| Compound | Space group | Case | Functional | Curie–Weiss temperature from the magnetic force theorem [K] |
|---|---|---|---|---|
| Y2Mn2GaSi | P4mm, #99 | transition: Néel | PBE force theorem | 368 |